vdW-DF2 predicts that RuPt$_{2}$CuAl$_{2}$ (P-4m2) has a density of electronic states g(E) within roughly 0.4 eV on either side of the Fermi level of 0.713 states/eV per atom. MS-B86bl gives CaCu$_{2}$O$_{3}$ (Pmmn) a density of electronic states g(E) within roughly 0.4 eV on either side of the Fermi level of 0.270 states/eV per atom. r2SCAN+SOC predicts that a Ga dopant on a Pt site in PtCoO$_{2}$ delafossite (1 in 7) (remark: doubtful) has a density of electronic states g(E) within roughly 0.4 eV on either side of the Fermi level of 0.192 states/eV per atom. SOGGA gives a neutral N interstitial in Ti2ZnO (P21/m) (32-atom cell) a density of electronic states g(E) within roughly 0.4 eV on either side of the Fermi level of 0.658 states/eV per atom. BEEF-vdW predicts that a neutral Ni vacancy (next to 2 Cr and 10 Ni) in CrNi7 (Fm-3m) (32-atom cell) has a density of electronic states g(E) within roughly 0.4 eV on either side of the Fermi level of 1.544 states/eV per atom, an electron spin polarization in an energy window around E$_{F}$ of -8.07 %, a total magnetic moment per cell of 19.58 μB and a largest single-site spin moment (m$_{max}$) of 2.246 μB. r2SCAN gives Sc2MnGe2 (P4/mbm) (remark: not the ground state) a density of electronic states g(E) within roughly 0.4 eV on either side of the Fermi level of 0.552 states/eV per atom, an electron spin polarization in an energy window around E$_{F}$ of -14.78 % and a largest single-site spin moment (m$_{max}$) of 3.912 μB. HSE12 predicts that TiTaNi$_{2}$Al$_{4}$ (Pmm2) has a density of electronic states g(E) within roughly 0.4 eV on either side of the Fermi level of 0.360 states/eV per atom. HSE06 predicts that neutral Cd on the Tl site in TlCdSb (Pnma) (24-atom cell) has a density of electronic states g(E) within roughly 0.4 eV on either side of the Fermi level of 0.149 states/eV per atom. MS-PBEl gives a Rh dopant on an Al site (6-fold site) in δ-Pd$_{2}$Al$_{3}$ (P-3m1) (1 in 27) a density of electronic states g(E) within roughly 0.4 eV on either side of the Fermi level of 0.326 states/eV per atom. PBEsol predicts that Co substituting for V in D022 VAl3 (I4/mmm) (1 in 9) has a density of electronic states g(E) within roughly 0.4 eV on either side of the Fermi level of 0.350 states/eV per atom. PBEsol predicts that a Hf dopant on a Ti site (next to 6 Ge, 4 Si, 2 Ti and 2 W) in Ti$_{3}$WGe$_{4}$Si$_{4}$ (P2) (1 in 6) has a density of electronic states g(E) within roughly 0.4 eV on either side of the Fermi level of 0.370 states/eV per atom. r2SCAN+SOC predicts that a N dopant on a C site (site 2 of 2) in HfNb$_{4}$C$_{3}$ (P6$_{3}$/mmc) (5.56% N) has a density of electronic states g(E) within roughly 0.4 eV on either side of the Fermi level of 0.544 states/eV per atom. mBEEF gives Mg$_{15}$Co (P-6m2) a density of electronic states g(E) within roughly 0.4 eV on either side of the Fermi level of 0.394 states/eV per atom, an electron spin polarization in an energy window around E$_{F}$ of -19.13 % and a largest single-site spin moment (m$_{max}$) of 1.773 μB. LDA predicts that SrCuNiP$_{2}$ (I-4m2) has a density of electronic states g(E) within roughly 0.4 eV on either side of the Fermi level of 0.328 states/eV per atom. PBEsol gives Sr$_{2}$Pd$_{3}$AuGa$_{4}$ (P-4m2) a density of electronic states g(E) within roughly 0.4 eV on either side of the Fermi level of 0.503 states/eV per atom. EV93 gives a neutral Ni-on-In antisite (site 1 of 2) in NiIn2Te4 (I-4) (35-atom cell) a density of electronic states g(E) within roughly 0.4 eV on either side of the Fermi level of 0.789 states/eV per atom. PBEsol predicts that a Pd dopant on a Ni site (next to 4 Fe, 2 Ni and 6 Pt) in Fe$_{3}$Co$_{2}$Pt$_{3}$Ni$_{4}$ (Pmm2) (1 in 16) has a density of electronic states g(E) within roughly 0.4 eV on either side of the Fermi level of 0.827 states/eV per atom, an electron spin polarization in an energy window around E$_{F}$ of -45.33 %, a total magnetic moment per cell of 62.54 μB and a largest single-site spin moment (m$_{max}$) of 3.034 μB. HSE06 predicts that a Ta dopant on a Zr site in Zr$_{2}$WTiTe$_{8}$ (P-1) (1 in 6) has a density of electronic states g(E) within roughly 0.4 eV on either side of the Fermi level of 0.361 states/eV per atom. LDA gives Mg6Sn5Bi (C2/m) a density of electronic states g(E) within roughly 0.4 eV on either side of the Fermi level of 0.392 states/eV per atom. LDA gives Sc$_{3}$FeAg$_{2}$ (Cmmm) a density of electronic states g(E) within roughly 0.4 eV on either side of the Fermi level of 0.816 states/eV per atom. HSE03 predicts that a neutral vacancy on the Ge sublattice (next to 3 C and 1 Si) in GeSi$_{3}$C (Cm) (40-atom cell) has a density of electronic states g(E) within roughly 0.4 eV on either side of the Fermi level of 0.139 states/eV per atom. optB86b-vdW predicts that MgZr2ScRu2 (I4mm) has a density of electronic states g(E) within roughly 0.4 eV on either side of the Fermi level of 0.668 states/eV per atom. MS-PBEl gives a neutral Hf interstitial in Hf4GaAsN2 (P-6m2) (32-atom cell) a density of electronic states g(E) within roughly 0.4 eV on either side of the Fermi level of 0.356 states/eV per atom. PBEsol gives a Ru dopant on a Ta site in alpha-Ta$_{2}$C (1 in 18) a density of electronic states g(E) within roughly 0.4 eV on either side of the Fermi level of 0.346 states/eV per atom. r2SCAN+rVV10 predicts that a Cd dopant on a Fe site in MgFeC$_{2}$O$_{6}$ (R-3) (1 in 4) has a density of electronic states g(E) within roughly 0.4 eV on either side of the Fermi level of 0.022 states/eV per atom, an electron spin polarization in an energy window around E$_{F}$ of -100 %, a total magnetic moment per cell of 12 μB and a largest single-site spin moment (m$_{max}$) of 3.590 μB. BEEF-vdW predicts that Mn$_{2}$PAs (Pmn2$_{1}$) has a density of electronic states g(E) within roughly 0.4 eV on either side of the Fermi level of 0.593 states/eV per atom, an electron spin polarization in an energy window around E$_{F}$ of -41.43 % and a largest single-site spin moment (m$_{max}$) of 1.641 μB. r2SCAN gives the neutral C interstitial in Sr$_{3}$Pt$_{4}$Zn$_{4}$ (I-42m) (33-atom cell) a density of electronic states g(E) within roughly 0.4 eV on either side of the Fermi level of 0.355 states/eV per atom. PBEsol gives Ca2Zn7Cu5Ge4 (Fmm2) a density of electronic states g(E) within roughly 0.4 eV on either side of the Fermi level of 0.283 states/eV per atom, a highest phonon frequency at q = 0 for the cell used in the calculation of 249.6 1/cm and a mixing energy relative to CaCu$_{6}$Ge$_{2}$ and CaZn$_{6}$Ge$_{2}$ in the P4/mmm structure of -35.64 meV/atom. HSE12s gives Fe2Pt5Ge (Pbam) a density of electronic states g(E) within roughly 0.4 eV on either side of the Fermi level of 0.174 states/eV per atom and a largest single-site spin moment (m$_{max}$) of 3.635 μB. PBEsol predicts that Mg4Pt2GaSi (P-6m2) has a density of electronic states g(E) within roughly 0.4 eV on either side of the Fermi level of 0.188 states/eV per atom. r2SCAN predicts that a two-dimensional (2D) nanosheet of ZrSnSe$_{4}$ has a density of electronic states g(E) within roughly 0.4 eV on either side of the Fermi level of 0.196 states/eV per atom. PBEsol gives neutral Ta on the Mo site (14-fold site) in ZrTa$_{5}$Mo$_{6}$ (C2/m) (24-atom cell) (remark: doubtful: it relaxed to a cell whose proportions differ from the given one's by over 8%) a density of electronic states g(E) within roughly 0.4 eV on either side of the Fermi level of 0.909 states/eV per atom.